compound, symmetry, system, theory, result
Sr3Al8, I4/mmm, -, r2SCAN, ΔH_f -0.27 eV atom⁻¹
AuYF₆, "P4/ncc, No. 130", -, r2SCAN+rVV10, mean atomic volume 13.1 Å^3/atom
V₈O₉, "R3̄c, No. 167", -, r2SCAN+U, bulk modulus B_0 175 GPa
Ti₁₈BaN₁₈(0 0 1) surface, "P4/mmm, No. 123", another cut of the same face, r2SCAN, electron work function 2.18 eV
Fe₂Ni₆O₉, "P3̄1m, No. 162", -, r2SCAN+U, total magnetic moment per atom 0.00 Bohr magnetons per atom
ZrZn₂S₄, "Pnnm, No. 58", -, r2SCAN+rVV10, total magnetic moment per atom 0.00 Bohr magnetons per atom
Sr7V8O24, Pm-3m, -, r2SCAN, largest local moment 0.52 μB; spontaneous magnetization 0.00 T; energy advantage of parallel spin alignment over the best alternative arrangement -19 meV per magnetic atom
Pd₂Ni₃, "R3̄m, No. 166", -, PBEsol, shear modulus μ 88 GPa; E 232 GPa
Cs2Cu2TiTe4, C222, -, HSE06, calculated E_g 1.62 eV
TiCsS₂, "I4̄m2, No. 119", -, HSE06, ΔH_f -1.42 eV atom⁻¹
Ir2FeGa, Fm-3m, -, r2SCAN, total magnetic moment per atom 1.14 Bohr magnetons per atom
Fe₁₆Ti₃Zr₄Sc, "P4̄3m, No. 215", "double counting: fixed, bands: r2scan, kelvin: 600", r2SCAN+DMFT at 600 K with a fixed double counting, "percentage of magnetic-ion-derived states at the poorer edge of the DMFT gap E_g, reported as 0 if E_g is zero or set by a wide band 0.00 %"